Compound  Case  Functional  Al-O distance (forming bond) [Å]  Al-O Mayer bond order (forming bond)
transition state of the gas-phase ligand exchange Pt(acac)2 + AlI3 → Pt(acac)I + Al(acac)I2  singlet path; acac: acetylacetonate  ωB97X-D3(BJ)  1.86  0.64